First-principles data

Within DD-PBE0 on HSE06 geometries, Ir replacing Ga in monoclinic GaInO4Zn (P2/m, no. 10) (Ga and Zn ordered in rows, charge +3, spin 1/2, about Cs symmetry, nucleus: Zn with 4 O at 1.92 to 2.22 Å, 3.46 Å from the atom with the most spin, mean of 2 alike) (remark: the isotropic part lacks core polarization) is found to have a ⁶⁷Zn Fermi contact parameter a of -1.14 MHz and a ⁶⁷Zn anisotropic hyperfine constant b (A∥ = a + 2b) of 0.10 MHz.